formula & case & functional & remark & result \\
\hline
tetragonal (P42/nmc) HfO2 with Y on 6.25% of the cation sites, Sc on 6.25% of the cation sites and compensating vacancies on 3.12% of the O sites & stress-free, one quasi-random Hf28Y2Sc2O62 cell & r2SCAN+rVV10 & this method missed its lab check; the tetragonal cell is distorted, and is tetragonal only on average & mean static permittivity (at fixed strain) 25.9; lowest principal static permittivity (at fixed strain) 21.7; middle principal static permittivity (at fixed strain) 26.9; highest principal static permittivity (at fixed strain) 29.0 \\
polar orthorhombic (Pca21) Hf0.5Zr0.5O2 with Y on 6.25% of the cation sites and compensating vacancies on 1.56% of the O sites & (001) film at +1% biaxial strain, one quasi-random Hf15Zr15Y2O63 cell & r2SCAN & not checked against measurements & mean static permittivity (at fixed strain) 24.7; static permittivity normal to the film (at fixed strain) 26.2; mean optical permittivity 4.79; static permittivity along the long axis a (at fixed strain) 21.0; static permittivity along b (at fixed strain) 26.9; static permittivity along the polar axis c (at fixed strain) 26.2 \\
lanthanum-doped ZrO$_{2}$, monoclinic P21/c polymorph, 6.25% cation-site substitution, 1.56% of O sites vacant as compensation & on a (001) polar-phase template at 0% epitaxial strain, in its own energetically favored orientation, one Zr$_{30}$La$_{2}$O$_{63}$ quasirandom configuration & r2SCAN+rVV10 & not checked against measurements & mean static permittivity (at fixed strain) 20.6; static permittivity normal to the film (at fixed strain, with its long axis along the film's normal and its twofold axis in the film's plane) 17.5; mean optical permittivity 4.89; lowest principal static permittivity (at fixed strain) 17.2; middle principal static permittivity (at fixed strain) 22.0; highest principal static permittivity (at fixed strain) 22.6 \\
P42/nmc-phase HfO$_{2}$ whose cation sites are 3.12% Ba and whose O sites are 1.56% vacant, the vacancies compensating the dopant & on a (111) polar-phase template at 0% epitaxial strain, in its own energetically favored orientation, one Hf$_{31}$BaO$_{63}$ quasirandom configuration & LDA & the same calculation in r2SCAN+rVV10 missed its lab check; the tetragonal cell is distorted, and is tetragonal only on average & mean static permittivity (at fixed strain) 29.0; static permittivity normal to the film (at fixed strain, with its fourfold axis at about 55° to the film's normal) 28.2; lowest principal static permittivity (at fixed strain) 25.6; middle principal static permittivity (at fixed strain) 27.6; highest principal static permittivity (at fixed strain) 33.9 \\
Hf$_{0.5}$Zr$_{0.5}$O$_{2}$, tetragonal, S.G. P42/nmc, cation sites 12.5% Sc and 12.5% Ta & fully relaxed Hf$_{12}$Zr$_{12}$Sc$_{4}$Ta$_{4}$O$_{64}$ supercell, one special quasi-random structure & r2SCAN & the same calculation in r2SCAN+rVV10 missed its lab check; the tetragonal cell is distorted, and is tetragonal only on average & mean static permittivity (at fixed strain) 51.4; lowest principal static permittivity (at fixed strain) 19.4; middle principal static permittivity (at fixed strain) 41.0; highest principal static permittivity (at fixed strain) 93.8 \\
rocksalt MgO with 1 Mg replaced by Sr in a supercell of 16 formula units & stress-free, space group Im-3m, pseudocubic axes a ≤ b ≤ c, single domain at 0 K and fixed strain & PBEsol & the same calculation in r2SCAN+rVV10 missed its lab check; r2SCAN+rVV10 misses the rise in permittivity seen in real (Be,Mg)O films & mean static permittivity 13.0; static permittivity along a 13.0; static permittivity along b 13.0; static permittivity along c 13.0 \\
P42/nmc-phase HfO$_{2}$ whose cation sites are 6.25% Gd and whose O sites are 1.56% vacant, the vacancies compensating the dopant & on a (111) polar-phase template at -3% epitaxial strain, in its own energetically favored orientation, one Hf$_{30}$Gd$_{2}$O$_{63}$ quasirandom configuration & PBEsol & the same calculation in r2SCAN+rVV10 missed its lab check; the tetragonal cell is distorted, and is tetragonal only on average & mean static permittivity (at fixed strain) 22.2; static permittivity normal to the film (at fixed strain, with its fourfold axis at about 55° to the film's normal) 21.1; lowest principal static permittivity (at fixed strain) 17.1; middle principal static permittivity (at fixed strain) 23.4; highest principal static permittivity (at fixed strain) 26.1 \\
rutile TiO2 with 2 Al for Ti and 2 interstitial H in 8 formula units & lowest arrangement found, stress-free, space group P1, the ideal rutile cell's axes a ≤ b, single domain at 0 K and fixed strain & LDA & the same calculation in r2SCAN+rVV10 missed its lab check; undoped rutile TiO2 comes out much too soft & mean static permittivity 57.5; static permittivity along a 42.7; static permittivity along b 54.0; static permittivity along c 75.8 \\
potassium-doped ZrO$_{2}$, monoclinic P21/c polymorph, 6.25% cation-site substitution, 4.69% of O sites vacant as compensation & fully relaxed Zr$_{30}$K$_{2}$O$_{61}$ supercell, one special quasi-random structure & r2SCAN+rVV10 & - & mean static permittivity (at fixed strain) 19.3; lowest principal static permittivity (at fixed strain) 16.0; middle principal static permittivity (at fixed strain) 20.7; highest principal static permittivity (at fixed strain) 21.1 \\
perovskite cell of 8 SrTiO$_{3}$ units with 7 of its titanium atoms replaced by zirconium & single SQS cell clamped at its stress-free shape and volume, P-1 space group, pseudocubic setting with a ≤ b ≤ c, one domain, T = 0 K & r2SCAN+rVV10 with PBEsol's Born charges and ε∞ & this method missed its lab check; omits the quantum motion that keeps real SrTiO3 non-polar & mean static permittivity 63.4; static permittivity along a 62.5; static permittivity along b 68.1; static permittivity along c 59.5 \\
La:ZrO$_{2}$, tetragonal P42/nmc, 6.25% cation-site substitution with 1.56% compensating and 3.12% additional uncompensated O-site vacancies & fully relaxed Zr$_{30}$La$_{2}$O$_{61}$ supercell, one special quasi-random structure & r2SCAN+rVV10 & this method missed its lab check & mean static permittivity (at fixed strain) 45.9; lowest principal static permittivity (at fixed strain) 21.2; middle principal static permittivity (at fixed strain) 47.4; highest principal static permittivity (at fixed strain) 69.0 \\
Y,Ga-codoped t-ZrO$_{2}$ (P42/nmc) with 6.25% Y and 6.25% Ga on the cation sublattice and 3.12% of O sites vacant for charge compensation & fully relaxed Zr$_{28}$Y$_{2}$Ga$_{2}$O$_{62}$ supercell, one special quasi-random structure & PBEsol & the same calculation in r2SCAN+rVV10 missed its lab check & mean static permittivity (at fixed strain) 32.9; lowest principal static permittivity (at fixed strain) 28.9; middle principal static permittivity (at fixed strain) 31.0; highest principal static permittivity (at fixed strain) 38.7 \\
Hf$_{0.5}$Zr$_{0.5}$O$_{2}$ with the monoclinic P21/c crystal structure & on a (001) polar-phase template at +3% epitaxial strain, in its own energetically favored orientation, one Hf$_{16}$Zr$_{16}$O$_{64}$ quasirandom configuration & PBEsol & not checked against measurements & mean static permittivity (at fixed strain) 19.8; static permittivity normal to the film (at fixed strain, with its long axis in the film's plane and its twofold axis in the film's plane) 22.0; mean optical permittivity 5.11; lowest principal static permittivity (at fixed strain) 16.7; middle principal static permittivity (at fixed strain) 20.4; highest principal static permittivity (at fixed strain) 22.1 \\
strontium-doped Hf$_{0.5}$Zr$_{0.5}$O$_{2}$, monoclinic P21/c polymorph, 3.12% cation-site substitution, 1.56% of O sites vacant as compensation & on a (001) polar-phase template at -2% epitaxial strain, in its own energetically favored orientation, one Zr$_{16}$Hf$_{15}$SrO$_{63}$ quasirandom configuration & r2SCAN+rVV10 & not checked against measurements & mean static permittivity (at fixed strain) 17.8; static permittivity normal to the film (at fixed strain, with its long axis along the film's normal and its twofold axis in the film's plane) 15.5; mean optical permittivity 4.72; lowest principal static permittivity (at fixed strain) 15.1; middle principal static permittivity (at fixed strain) 18.8; highest principal static permittivity (at fixed strain) 19.5 \\
perovskite-phase SrTiO$_{3}$ & (111) film clamped to the lattice of SrVO3, space group P-1, pseudocubic axes a ≤ b ≤ c, single domain at 0 K and fixed strain & PBEsol & the same calculation in r2SCAN+rVV10 missed its lab check; a very soft mode makes the permittivity uncertain normal to the film; functionals disagree over twofold along one direction; omits the quantum motion that keeps real SrTiO3 non-polar & mean static permittivity 497; static permittivity normal to the film 800; static permittivity along a 540; static permittivity along b 510; static permittivity along c 434 \\
dysprosium-doped HfO$_{2}$, monoclinic P21/c polymorph, 18.8% cation-site substitution, 4.69% of O sites vacant as compensation & fully relaxed Hf$_{26}$Dy$_{6}$O$_{61}$ supercell, one special quasi-random structure & HSE06 & - & mean static permittivity (at fixed strain) 16.6; lowest principal static permittivity (at fixed strain) 14.9; middle principal static permittivity (at fixed strain) 17.0; highest principal static permittivity (at fixed strain) 17.9 \\
yttrium- and titanium-doped Pca2_1 Hf$_{0.5}$Zr$_{0.5}$O$_{2}$ with the two dopants on 6.25% and 3.12% of the cation sites respectively and 1.56% of the O sites vacant for charge compensation & fully relaxed Zr$_{15}$Hf$_{14}$Y$_{2}$TiO$_{63}$ supercell, one special quasi-random structure & r2SCAN & - & mean static permittivity (at fixed strain) 25.3; static permittivity along the long axis a (at fixed strain) 21.0; static permittivity along b (at fixed strain) 25.9; static permittivity along the polar axis c (at fixed strain) 29.0 \\
P42/nmc-phase ZrO$_{2}$ whose cation sites are 6.25% Mg and whose O sites are 3.12% vacant, the vacancies compensating the dopant & on a (001) polar-phase template at 0% epitaxial strain, in its own energetically favored orientation, one Zr$_{30}$Mg$_{2}$O$_{62}$ quasirandom configuration & r2SCAN+rVV10 & this method missed its lab check; the tetragonal cell is distorted, and is tetragonal only on average & mean static permittivity (at fixed strain) 37.3; static permittivity normal to the film (at fixed strain, with its fourfold axis in the film's plane) 43.1; lowest principal static permittivity (at fixed strain) 20.4; middle principal static permittivity (at fixed strain) 42.7; highest principal static permittivity (at fixed strain) 48.8 \\
Al/Mo co-substituted ZrO$_{2}$ (monoclinic, P21/c) with cation fractions of 12.5% and 6.25%, respectively & fully relaxed Zr$_{26}$Al$_{4}$Mo$_{2}$O$_{64}$ supercell, one special quasi-random structure & r2SCAN & the monoclinic phase is strongly distorted & mean static permittivity (at fixed strain) 22.0; lowest principal static permittivity (at fixed strain) 16.6; middle principal static permittivity (at fixed strain) 22.3; highest principal static permittivity (at fixed strain) 27.2 \\
polar orthorhombic (Pca21) ZrO2 with Y on 12.5% of the cation sites and compensating vacancies on 3.12% of the O sites & (001) film at +2% biaxial strain, one quasi-random Zr28Y4O62 cell & r2SCAN & not checked against measurements; a more distorted form of the stress-free polar phase is lower & mean static permittivity (at fixed strain) 28.1; static permittivity normal to the film (at fixed strain) 31.6; mean optical permittivity 4.81; static permittivity along the long axis a (at fixed strain) 22.8; static permittivity along b (at fixed strain) 30.0; static permittivity along the polar axis c (at fixed strain) 31.6 \\
coherent, periodic (110) multilayer of perovskite-phase SrTiO$_{3}$ and BaZrO$_{3}$ & 3 and 1 cation planes in turn, stress-free, space group Pmc21, pseudocubic axes a ≤ b, single domain at 0 K and fixed strain & r2SCAN+rVV10 with PBEsol's Born charges and ε∞ & this method missed its lab check; the cell is polar, so this may be a frozen ferroelectric's response; omits the quantum motion that keeps real SrTiO3 non-polar & mean static permittivity 92.4; static permittivity normal to the layers 94.1; static permittivity along a 122; static permittivity along b 122; static permittivity along c 32.6 \\
Ruddlesden-Popper Sr3Ti2O7 with 2 Al for Ti and 1 O vacancy in 2 formula units & lowest arrangement found, stress-free, space group Cmmm, the ideal Ruddlesden-Popper cell's axes a ≤ b, single domain at 0 K and fixed strain & r2SCAN+rVV10 with PBEsol's Born charges and ε∞ & this method missed its lab check & mean static permittivity 22.0; static permittivity along a 23.8; static permittivity along b 23.8; static permittivity along c 18.2 \\
monoclinic (P21/c) Hf0.5Zr0.5O2 with Cd on 6.25% of the cation sites and compensating vacancies on 3.12% of the O sites & stress-free, one quasi-random Hf15Zr15Cd2O62 cell & HSE06 & - & mean static permittivity (at fixed strain) 17.8; lowest principal static permittivity (at fixed strain) 15.3; middle principal static permittivity (at fixed strain) 18.7; highest principal static permittivity (at fixed strain) 19.5 \\
HfO$_{2}$, tetragonal, S.G. P42/nmc, cation sites 3.12% Al and 3.12% Nb & fully relaxed Hf$_{30}$AlNbO$_{64}$ supercell, one special quasi-random structure & r2SCAN & the same calculation in r2SCAN+rVV10 missed its lab check; the tetragonal cell is distorted, and is tetragonal only on average; the cell is held, and may deform if free; functionals disagree widely & mean static permittivity (at fixed strain) 30.0; lowest principal static permittivity (at fixed strain) 17.3; middle principal static permittivity (at fixed strain) 24.2; highest principal static permittivity (at fixed strain) 48.5 \\
perovskite cell of 4 SrTiO$_{3}$ units with 1 of its strontium atoms replaced by barium & (110) film at -2% biaxial strain, space group Pmm2, pseudocubic axes a ≤ b, single domain at 0 K and fixed strain & r2SCAN+rVV10 with PBEsol's Born charges and ε∞ & this method missed its lab check; functionals disagree over twofold along one direction; functionals disagree on how polar it is; for one orientation of the dopants; the cell is polar, so this may be a frozen ferroelectric's response; its symmetry isn't settled; omits the quantum motion that keeps real SrTiO3 non-polar & mean static permittivity 111; static permittivity normal to the film 112; static permittivity along a 112; static permittivity along b 112; static permittivity along c 107 \\
polar orthorhombic (Pca21) Hf0.5Zr0.5O2 with N on 1.56% of the anion sites and F on 1.56% of the anion sites & fully relaxed Hf$_{16}$Zr$_{16}$O$_{62}$NF supercell, one special quasi-random structure & r2SCAN & - & mean static permittivity (at fixed strain) 23.4; static permittivity along the long axis a (at fixed strain) 20.4; static permittivity along b (at fixed strain) 25.0; static permittivity along the polar axis c (at fixed strain) 24.6 \\
ZrO$_{2}$, tetragonal, S.G. P42/nmc, 18.8% of cation sites occupied by Ce & fully relaxed Zr$_{26}$Ce$_{6}$O$_{64}$ supercell, one special quasi-random structure & PBEsol & the same calculation in r2SCAN+rVV10 missed its lab check & mean static permittivity (at fixed strain) 46.4; lowest principal static permittivity (at fixed strain) 24.6; middle principal static permittivity (at fixed strain) 55.1; highest principal static permittivity (at fixed strain) 59.4 \\
superlattice of alternating rutile TiO$_{2}$ and ZrO$_{2}$ layers in the (110) orientation & 1 and 3 cation planes in turn, stress-free, space group Pm, the ideal rutile cell's axes a ≤ b, single domain at 0 K and fixed strain & LDA & the same calculation in r2SCAN+rVV10 missed its lab check; the cell is polar, so this may be a frozen ferroelectric's response; undoped rutile TiO2 comes out much too soft & mean static permittivity 36.6; static permittivity normal to the layers 40.0; static permittivity along a 37.5; static permittivity along b 37.5; static permittivity along c 34.8 \\
rutile TiO$_{2}$ supercell (8 formula units) containing 1 oxygen vacancy and 2 Al substituting for Ti & most stable configuration found, (100)-oriented film coherently strained on RuO$_{2}$, P1 symmetry, axes of the ideal rutile cell, monodomain, 0 K, fixed strain & PBEsol & the same calculation in r2SCAN+rVV10 missed its lab check; functionals give different space groups; the cell is polar, so this may be a frozen ferroelectric's response; undoped rutile TiO2 comes out much too soft & mean static permittivity 41.8; static permittivity normal to the film 32.4; static permittivity along a 32.4; static permittivity along b 32.2; static permittivity along c 60.9 \\
Ga/F co-doped SrHfO$_{3}$ perovskite (1 Ga replacing Hf and 1 F replacing O per 8 f.u.) & 0 K clamped monodomain response, lowest-energy atomic arrangement found, zero-stress geometry in P1, axes a$_{pc}$ ≤ b$_{pc}$ ≤ c$_{pc}$ & r2SCAN+rVV10 with PBEsol's Born charges and ε∞ & this method missed its lab check & mean static permittivity 26.0; static permittivity along a 25.4; static permittivity along b 25.0; static permittivity along c 27.6 \\
tetragonal (P42/nmc) ZrO2 with Be on 9.38% of the cation sites and compensating vacancies on 4.69% of the O sites & stress-free, one quasi-random Zr29Be3O61 cell & r2SCAN+rVV10 & this method missed its lab check; the tetragonal cell is distorted, and is tetragonal only on average & mean static permittivity (at fixed strain) 25.7; lowest principal static permittivity (at fixed strain) 24.4; middle principal static permittivity (at fixed strain) 25.8; highest principal static permittivity (at fixed strain) 27.0 \\
beryllium-doped HfO$_{2}$, monoclinic P21/c polymorph, 3.12% cation-site substitution, 1.56% of O sites vacant as compensation & on a (001) polar-phase template at -2% epitaxial strain, in its own energetically favored orientation, one Hf$_{31}$BeO$_{63}$ quasirandom configuration & LDA & not checked against measurements & mean static permittivity (at fixed strain) 16.5; static permittivity normal to the film (at fixed strain, with its long axis along the film's normal and its twofold axis in the film's plane) 14.2; mean optical permittivity 4.94; lowest principal static permittivity (at fixed strain) 14.0; middle principal static permittivity (at fixed strain) 17.6; highest principal static permittivity (at fixed strain) 18.1 \\